Computed values

Q: What does RPBE//r2SCAN+rVV10 give for the reaction Co(CO)3(NO) → Co(CO)3* + NO* on bare Cu(111) slab (simulation cell cross-section 0.88 nm²) (remark: r2SCAN+rVV10 missed its lab check on barriers; a structure isn't fully relaxed)?
A: The surface reaction barrier starting from the adsorbed state is 0.18 eV and the ΔE‡ relative to the separated reactants is 1.33 eV.

Task: estimate the optB88-vdW//rev-vdW-DF2 result for NH3 adlayer on Si-terminated NbSi2(10-12) (cell cross-section 1.53 nm^2) (remark: not checked against measurements; the surface itself rearranges; at best metastable in rev-vdW-DF2).
Answer: mean adsorption energy per adsorbate at 4.6 per nm² (negative values mean binding) -0.51 eV

Task: estimate the r2SCAN+rVV10 result for a surface Hf atom (bonded to 5 O and 2 F; 1.4 Å below the surface's top heavy atom; one of 4 alike) of fluorinated (001) surface of monoclinic HfO2 with a bridging F coverage of 7.6 nm⁻² (remark: one of several forms of this termination; the surface is metastable, as it has a lower form).
Answer: minimum Hf–O bond length 1.96 Å, maximum bond distance r_max(Hf–O) 2.29 Å, minimum Hf–F bond length 2.12 Å and maximum bond distance r_max(Hf–F) 2.14 Å

Q: What does transition-state theory on rev-vdW-DF2//r2SCAN+rVV10 (no better than guessing on published processes) give for the initial uptake of SiH3Cl with no inhibitor on bare buckled-dimer Si(100)-p(2×2) vs a-SiO2 (4.1 OH/nm²) (precursor supplied at 10 Pa) (remark: this method missed its lab check on sticking probabilities; first steps on ideal surfaces, not a film's selectivity; one patch of a glass that a learned potential made; the slab has a lower form; this approach missed its lab check on selectivity)?
A: The number of orders of magnitude by which the uptake rate on bare Si exceeds that on SiO2 at 400 °C is 6.2 and the number of orders of magnitude by which the uptake rate on bare Si exceeds that on SiO2 at 500 °C is 5.2.

Task: estimate the PBE0-D3(BJ)//ωB97X-D3(BJ) result for the gas-phase ion-pair formation e⁻ + GaMe(NMe3) → Ga(NMe3)⁺ + CH3⁻ + e⁻ (remark: not checked against measurements).
Answer: thermochemical threshold at 0 K 7.37 eV

Q: What does ωB97M-V/SMD//B3LYP-D4 give for the transformation of CH3C(O)OOH plus Si(OH)(SiH3)3 into CH3COOH plus Si(OH)(SiH3)2(OSiH3) under aqueous conditions (non-ionized species at 1 mol·L⁻¹ in pure water, solvent not modeled explicitly) (remark: checked against only a few measurements)?
A: The ΔG of reaction (25 °C) is -520.6 kJ mol⁻¹ and the reaction electronic energy is -527.3 kJ mol⁻¹.

Q: What does PBEsol (partly with r2SCAN force constants) + T-matrix and Boltzmann transport give for an interstitial As atom in cubic diamond (carbon) (net charge: +1, unpaired electrons: 2, free-carrier scattering omitted) (remark: the same calculation in r2SCAN missed its lab check on dopants that give free carriers; leaves out scattering by the defect's spin or reorientation; from a small supercell, whose images affect the defect strongly)?
A: The κ_lat(300 K) at a defect concentration of 1×10¹⁷ cm⁻³ is 2280 W m-1 K-1, the lattice thermal conductivity κL (300 K, 1e18 defects/cm³) is 2040 W m-1 K-1, the κL at 300 K with 1 × 10¹⁹ defects/cm³ is 1240 W m-1 K-1 and the lattice heat conductivity for 1 × 10²⁰ defects per cubic centimetre at 300 K is 398 W m-1 K-1.

Q: What does HSE06 (relaxed in HSE06) give for V_O defect in amorphous Ga-Zn oxide, Ga/Zn = 2/1 (realization no. 4 of the 168-atom cell) (remark: a learned potential made the glass; not checked against measurements)?
A: The percolation threshold energy for long-range hopping above the most stable site, charge state +2 is 1.43 eV.

Q: What does HSE06 ΔSCF on r2SCAN geometries give for amorphous In-Ga-Zn oxide (In:Ga:Zn = 2:1:1) (defect-free, quenched sample 1) (remark: such values missed their lab check; a learned potential made the glass)?
A: The change in mean BE(O 1s) − mean BE(In 3d) vs. crystalline In2O3 is -0.03 eV, the Δ(ΔBE) vs. crystalline β-Ga2O3 (mean O 1s BE minus mean Ga 2p BE) is -0.30 eV and the change in mean BE(O 1s) − mean BE(Zn 2p) vs. crystalline ZnO is -0.43 eV.

Q: What does DFT-HSE06 give for interstitial Ag in wurtzite GaN [P63mc] (remark: a lower state may be missing; a further charge may be stable; this method missed its lab check)?
A: The lowest stable defect charge state is 0.00 e.

Q: What does scalar-relativistic MP2 give for a free pair of neutral sulfur and silver atoms (lowest electronic state found, relative to the separated-atom limit) (remark: not checked against measurements)?
A: The V(r = 1.2 Å) is 41.15 eV, the V(r = 1.3 Å) is 25.58 eV, the V(r = 1.4 Å) is 15.49 eV, the V(r = 1.5 Å) is 8.917 eV, the V(r = 1.6 Å) is 4.609 eV and the V(r = 1.8 Å) is 0.044 eV.

Q: What does harmonic transition-state theory on r2SCAN+rVV10//rev-vdW-DF2 give for N2H4(ads) → 2 NH2(ads) on Ir(111) with 13.6 preadsorbed F atoms per nm² (cell cross-section 1.03 nm^2) (remark: the same calculation in rev-vdW-DF2 missed its lab check on clean surfaces' barriers; any barrier to entering the layer is left out; no saddle, and the path may rise further)?
A: The log10 of the reactive sticking probability at 300 °C, assuming no blocking by the layer is 0.0.

Task: estimate the PBEsol ΔSCF on r2SCAN geometries result for B on Si's site next to Zn on Si's site in diamond cubic Si [Fd-3m] (charge -1, atom: Zn with 3 Si at 2.33 Å and 1 B at 2.98 Å, part of the defect) (remark: such values missed their lab check, which had only other elements; one k-point can split like atoms by about 0.3 eV; less sure, as charge may have moved towards the hole).
Answer: Zn 2p core-level shift with respect to Zn_Si in the -2 charge state 0.68 eV

Task: estimate the ωB97M-V/C-PCM//B3LYP-D4 result for the reaction in which H2O2 in water oxidizes the gallium–arsenic bond of the GaAs model cluster GaCl2(H2O)-AsH2 (1 M etchant, 3 extra explicit solvent waters, competing path to the lowest found, oxidation in multiple steps) (remark: this method missed its lab check; probably too high, as this functional overestimates saddles with a long O-O bond; the metal has fewer neighbors than in many solids, so may react far more easily than its film; the metal may hold too few waters; ωB97M-V's barriers on metals are below measured ones).
Answer: Gibbs free energy barrier at 25 °C (largest rise from the reactants or any preceding minimum) 108.8 kJ mol⁻¹

Q: What does PBE0-D3(BJ)//ωB97X-D3(BJ) give for the gas-phase dissociative electron attachment e⁻ + Ta(NEt)I3 → TaI3 + NEt⁻ (remark: not checked against measurements; a ground state's spin is unsure)?
A: The thermochemical threshold at 0 K is 5.98 eV.

Q: What does rev-vdW-DF2 give for the band of the antisymmetric deformation of CH3 bonded to Si (6 modes per cell) at the reacting site after the step O-H* + SiMe3(OEt) → O-SiMe3* + EtOH on a-SiO2 (4.1 OH/nm²) (supercell cross-section 1.5 nm²) (remark: such values missed their lab check in r2SCAN+rVV10; one small patch, and a learned potential made the glass; the product may have lower forms)?
A: The mean harmonic wavenumber weighted by IR intensity is 1409 cm^-1.

Task: estimate the HSE06 on r2SCAN+rVV10 geometries result for antipolar orthorhombic (Pbca) ZrO2 with La on 12.5% of the cation sites and compensating vacancies on 3.12% of the O sites, with the dopants filling adjacent cation planes in turn, normal to the polar phase's b axis (no applied stress or strain, modeled with a Zr28La4O62 cell) (remark: not checked against measurements).
Answer: ΔE_HOMO relative to the polar Pca2_1 phase, aligned at the anions 0.02 eV and CBM relative to the polar Pca21 phase's CBM, anion-aligned -0.12 eV

Q: What does PBEsol + defect scattering theory give for F substituting for Si in an off-center position in titanium disilicide [Cmcm] (Wyckoff 4c site of Si, shortest interatomic distance 2.51 Å (to Si)) (remark: not checked against measurements)?
A: The direction-averaged residual resistivity per atomic percent in the dilute limit is 55.9 μΩ cm per at.%.

Q: What does scalar-relativistic r2SCAN give for a free pair of neutral chromium and hafnium atoms (in the lowest electronic state located)?
A: The energy of the highest occupied orbital at an internuclear distance of 0.3 Å is -4.52 eV, the energy of the highest occupied orbital at an internuclear distance of 0.35 Å is -4.64 eV, the energy of the highest occupied orbital at an internuclear distance of 0.4 Å is -5.72 eV, the energy of the highest occupied orbital at an internuclear distance of 0.45 Å is -5.37 eV, the energy of the highest occupied orbital at an internuclear distance of 0.5 Å is -4.83 eV and the energy of the highest occupied orbital at an internuclear distance of 0.6 Å is -4.36 eV.

Q: What does optB88-vdW//rev-vdW-DF2 give for the reaction Ni(iPr-dad)2(g) + 1/3 Si3H8(g) → NiSi(s) + 10/3 CH3CHCH2(g) + 2 CH3CN(g) + 2 HCN(g) + 10/3 H2(g) (iPr-dad: 1,4-diisopropyl-1,4-diazabutadiene) (remark: this method missed its lab check, putting depositions too far uphill)?
A: The ΔEel for the reaction is 5.62 eV, the Gibbs reaction energy at 200 °C, all gases at 1 bar each is -2.57 eV, the Gibbs reaction energy at 300 °C, all gases at 1 bar each is -4.05 eV and the Gibbs reaction energy at 400 °C, all gases at 1 bar each is -5.53 eV.

Q: What does PBEsol on r2SCAN+rVV10 geometries give for anatase TiO2 with 1 Mg for Ti and 1 O vacancy in 12 formula units (lowest arrangement found, stress-free, space group P1, the ideal anatase cell's axes a ≤ b) (remark: not checked against measurements)?
A: The average a-axis dynamical effective charge of titanium is 6.28 e, the average Born effective charge of Ti along the b axis is 5.71 e, the mean Born effective charge Z*cc of Ti is 5.47 e, the average a-axis dynamical effective charge of magnesium is 2.41 e, the average Born effective charge of Mg along the b axis is 2.04 e and the mean Born effective charge Z*cc of Mg is 2.37 e.

Q: What does CCSD(T)//ωB97X-D3(BJ) give for the gas-phase dissociation GaMeF → GaF + CH3 (remark: not checked against measurements)?
A: The BDE at 0 K is 0.68 eV.

Q: What does RPBE//rev-vdW-DF2 give for C2H2 adsorbed on W(110) (remark: the same calculation in rev-vdW-DF2 missed its lab check)?
A: The E_ads (negative if bound) is -3.84 eV and the ΔE_form (ref. CH4(g) and H2(g)) is 0.69 eV.

Task: estimate the LAK + Boltzmann transport with a constant mean free path result for Rh2Ga9 [P21/c] (r2SCAN structure, axes b < a < c) (remark: the same calculation in r2SCAN missed its lab check).
Answer: apparent Hall density at T = 295 K based on the magnitude of the average RH 3.18 ×10²² cm⁻³ and Hall mobility per nm of mean free path at 295 K 0.695 cm² V⁻¹ s⁻¹

Q: What does HSE06 + transition-state theory with r2SCAN prefactors give for V_O in a-In2O3 (remark: a learned potential made the glass; not checked against measurements)?
A: The SD over samples of the activation energy for defect diffusion (charge +2, 100–400 °C) is 0.26 eV.

Q: What does DFT-r2SCAN give for a Zn substitutional on Zr in monoclinic zirconia [P2_1/c] (ground-state configuration in each charge state) (remark: not checked against measurements)?
A: The algebraically smallest eigenvalue of Pij, the elastic dipole tensor, in the -2 charge state with EF at the valence-band edge (positive if the crystal expands) is -2.4 eV, the P2 (principal elastic dipole components ordered P1 ≤ P2 ≤ P3, positive = expansive), q = -2, EF = E_VBM is 0.1 eV and the P1 in the -2 charge state for EF = Ev (elastic dipole principal values ordered P1 ≥ P2 ≥ P3, positive for dilatation of the crystal) is 7.3 eV.

Task: estimate the HSE06 on r2SCAN+rVV10 geometries result for HfO2:Y,Ce (antipolar Pbca, Y = 6.25% of cations, Ce = 3.12% of cations, compensating V_O = 1.56% of O sites) (unstressed, disorder represented by a single Hf29Y2CeO63 quasirandom cell) (remark: not checked against measurements).
Answer: ΔE_HOMO relative to the polar Pca2_1 phase, aligned at the anions -0.09 eV and CBM relative to the polar Pca21 phase's CBM, anion-aligned -0.05 eV

Task: estimate the DFT-r2SCAN result for an O atom (bonded to 2 In and 1 Zn; 3.08 Å from the defect) at an O vacancy holding one H (charge -1; as H on metal; the missing O was bonded to 3 In and 1 Ga; nearest metals Ga at 1.4 Å, In at 2.0 Å, In at 2.5 Å, In at 3.6 Å and Ga at 3.9 Å) in amorphous In-Ga-Zn oxide (In:Ga:Zn = 3:1:1) (remark: such values missed their lab check; a learned potential made the glass; metals trap two of the electrons, and in HSE06 such forms are almost never as stable as charge +1).
Answer: ¹⁷O quadrupole coupling C_Q (eQV_zz/h) 4.90 MHz and EFG asymmetry parameter η 0.56

Task: estimate the ωB97M-V//ωB97X-D3(BJ) result for the gas-phase dissociation IrCp(CO)(PMe3)⁺ → IrCp(PMe3)⁺ + CO (remark: not checked against measurements).
Answer: fragmentation energy at 0 K 2.48 eV

Q: What does ωB97M-V/SMD//B3LYP-D4 give for the attack of HF(aq) that breaks the Si–N bond of Si(NH2)2F-NHSiH3 (a cluster representing silicon nitride) (no further explicit waters, etchant at 1 mol/L, associative path) (remark: this method missed its lab check; probably overstates the barrier, as another protonated group would leave first; ωB97M-V's Si-N barriers are far below those from measured etch rates)?
A: The contribution of the gas-phase electronic energy to Δ‡G at T = 25 °C is 114.1 kJ mol⁻¹, the solvation part of ΔG_act (continuum model, T = 25 °C) is 26.8 kJ mol⁻¹, the ZPE contribution to ΔG‡ at 25 °C is -13.2 kJ mol⁻¹, the thermal enthalpy contribution to the Gibbs free energy of activation at 25 °C is 0.5 kJ mol⁻¹ and the −TΔS‡ at 25 °C is -2.2 kJ mol⁻¹.

Task: estimate the DD-PBE0 result for fluorine substituting for oxygen in amorphous indium gallium zinc oxide (In:Ga:Zn = 1:3:2) (EF at CBM, vs. ½F2 and ½O2, original O-site coordination: 1 Ga (1.82 Å) + 3 Zn (1.99, 2.00, 2.02 Å)) (remark: a learned potential made the glass; not checked against measurements; one site in one model).
Answer: defect formation energy, q = +1 -0.12 eV and defect formation energy, q = -1 -0.22 eV

Task: estimate the PBEsol on r2SCAN+rVV10 geometries result for anatase-type TiO2 containing 1 oxygen vacancy and 1 Ti-site Pb for every 16 formula units (lowest-energy configuration found, zero stress, space group Pm, axes of the ideal anatase cell with a ≤ b) (remark: this method missed its lab check).
Answer: optical relative permittivity parallel to a 6.60, electronic dielectric constant ε∞ along b 6.79 and cc component of the high-frequency dielectric tensor ε∞ 6.20